Computed values

- AgSbF6 (R-3), at 3 GPa: GGA-PBEsol static dielectric constant 5.4